{"compound": "Pt₃Al/a-HfO₂ interface", "method": "DFT (r2SCAN)", "remark": "a learned potential made the glass; this method failed a lab check: effective work function on HfO₂", "gate electrode EWF [eV]": 4.761}
{"compound": "largely disordered AuCa/a-HfO₂ interface", "method": "DFT (r2SCAN)", "remark": "a learned potential made the glass; this method failed its lab check", "gate electrode EWF [eV]": 3.283}
{"compound": "crystalline Mo₃HfC₄/a-HfO₂ interface, interfacial oxygen 2 nm⁻²", "method": "DFT (r2SCAN)", "remark": "a learned potential made the glass; this method failed its lab check", "gate electrode EWF [eV]": 3.967}
{"compound": "crystalline Nb₃WC₄/a-HfSiO₄ interface, interfacial oxygen 2 nm⁻²", "method": "DFT (r2SCAN)", "remark": "a learned potential made the glass; this method failed its lab check", "gate electrode EWF [eV]": 5.131}
{"compound": "largely disordered W₃La/a-HfO₂ interface", "method": "DFT (r2SCAN)", "remark": "a learned potential made the glass; this method failed its lab check", "gate electrode EWF [eV]": 3.493}
{"compound": "crystalline WAlC₂/a-ZrO₂ interface, interfacial oxygen 2 nm⁻²", "method": "DFT (r2SCAN)", "remark": "a learned potential made the glass; this method failed its lab check", "gate electrode EWF [eV]": 3.896}
{"compound": "crystalline Ti₃Hf/a-Al₂O₃ interface", "method": "DFT (r2SCAN)", "remark": "a learned potential made the glass; this method failed its lab check", "gate electrode EWF [eV]": 3.520}
{"compound": "crystalline Pt on amorphous HfO2 with 7 O/nm² between them", "method": "DFT (r2SCAN)", "remark": "a learned potential made the glass; this method failed its lab check", "gate electrode EWF [eV]": 6.465}
{"compound": "crystalline Hf₃TaC₄/a-ZrO₂ interface", "method": "DFT (r2SCAN)", "remark": "a learned potential made the glass; this method failed its lab check", "gate electrode EWF [eV]": 3.892}
{"compound": "largely disordered Pt₃Lu/a-Al₂O₃ interface, interfacial oxygen 2 nm⁻²", "method": "DFT (r2SCAN)", "remark": "a learned potential made the glass; this method failed its lab check", "gate electrode EWF [eV]": 4.775}
{"compound": "crystalline Mo3Ta on amorphous HfO2", "method": "DFT (r2SCAN)", "remark": "a learned potential made the glass; this method failed its lab check", "gate electrode EWF [eV]": 4.025}
{"compound": "crystalline NbW/a-ZrO₂ interface", "method": "DFT (r2SCAN)", "remark": "a learned potential made the glass; this method failed its lab check", "gate electrode EWF [eV]": 3.815}
{"compound": "MoRu/a-SiO₂ interface", "method": "DFT (r2SCAN)", "remark": "a learned potential made the glass", "gate electrode EWF [eV]": 4.101, "work function of the separated electrode [eV]": 4.228}
{"compound": "crystalline CdNb on amorphous HfO2", "method": "DFT (r2SCAN)", "remark": "a learned potential made the glass; this method failed its lab check", "gate electrode EWF [eV]": 3.701}
{"compound": "crystalline Al₃W/a-HfO₂ interface", "method": "DFT (r2SCAN)", "remark": "a learned potential made the glass; this method failed its lab check", "gate electrode EWF [eV]": 3.786}
{"compound": "AgCd/a-Al₂O₃ interface", "method": "DFT (r2SCAN)", "remark": "a learned potential made the glass; this method failed a lab check: effective work function on HfO₂", "gate electrode EWF [eV]": 4.033}
{"compound": "W₃Sc/a-HfO₂ interface", "method": "DFT (r2SCAN)", "remark": "a learned potential made the glass; this method failed a lab check: effective work function on HfO₂", "gate electrode EWF [eV]": 3.564}
{"compound": "Cu3Hf on amorphous Al2O3", "method": "DFT (r2SCAN)", "remark": "a learned potential made the glass; this method failed a lab check: effective work function on HfO₂", "gate electrode EWF [eV]": 4.039}
{"compound": "crystalline Ti₃Re/a-Al₂O₃ interface, interfacial oxygen 7 nm⁻²", "method": "DFT (r2SCAN)", "remark": "a learned potential made the glass; this method failed its lab check", "gate electrode EWF [eV]": 3.548}
{"compound": "crystalline TaZrN₂/a-HfSiO₄ interface", "method": "DFT (r2SCAN)", "remark": "a learned potential made the glass; this method failed its lab check", "gate electrode EWF [eV]": 4.497}
{"compound": "Zr₃Ni/a-Al₂O₃ interface", "method": "DFT (r2SCAN)", "remark": "a learned potential made the glass; this method failed a lab check: effective work function on HfO₂", "gate electrode EWF [eV]": 3.678}
{"compound": "GaLu/a-ZrO₂ interface", "method": "DFT (r2SCAN)", "remark": "a learned potential made the glass; this method failed a lab check: effective work function on HfO₂", "gate electrode EWF [eV]": 3.579}
{"compound": "crystalline IrNb/a-ZrO₂ interface, interfacial oxygen 7 nm⁻²", "method": "DFT (r2SCAN)", "remark": "a learned potential made the glass; this method failed its lab check", "gate electrode EWF [eV]": 4.465}
{"compound": "crystalline VC/a-HfO₂ interface, interfacial oxygen 2 nm⁻²", "method": "DFT (r2SCAN)", "remark": "a learned potential made the glass; this method failed its lab check", "gate electrode EWF [eV]": 5.228}
{"compound": "CoRu/a-ZrO₂ interface", "method": "DFT (r2SCAN)", "remark": "a learned potential made the glass; this method failed a lab check: effective work function on HfO₂", "gate electrode EWF [eV]": 4.514}
{"compound": "crystalline WZrN2 on amorphous Al2O3 with 2 O/nm² between them", "method": "DFT (r2SCAN)", "remark": "a learned potential made the glass; this method failed its lab check", "gate electrode EWF [eV]": 4.945}
{"compound": "Ni₃Be/a-HfSiO₄ interface", "method": "DFT (r2SCAN)", "remark": "a learned potential made the glass; this method failed a lab check: effective work function on HfO₂", "gate electrode EWF [eV]": 4.488}
{"compound": "Be₃Au/a-HfO₂ interface", "method": "DFT (r2SCAN)", "remark": "a learned potential made the glass; this method failed a lab check: effective work function on HfO₂", "gate electrode EWF [eV]": 3.578}
{"compound": "crystalline MoRe/a-ZrO₂ interface, interfacial oxygen 7 nm⁻²", "method": "DFT (r2SCAN)", "remark": "a learned potential made the glass; this method failed its lab check", "gate electrode EWF [eV]": 4.433}
{"compound": "AlSn/a-Al₂O₃ interface", "method": "DFT (r2SCAN)", "remark": "a learned potential made the glass; this method failed a lab check: effective work function on HfO₂", "gate electrode EWF [eV]": 3.941}
{"compound": "Mo₃Ru/a-ZrO₂ interface", "method": "DFT (r2SCAN)", "remark": "a learned potential made the glass; this method failed a lab check: effective work function on HfO₂", "gate electrode EWF [eV]": 4.109}
{"compound": "largely disordered MoSr on amorphous ZrO2 with 2 O/nm² between them", "method": "DFT (r2SCAN)", "remark": "a learned potential made the glass; this method failed its lab check", "gate electrode EWF [eV]": 3.408}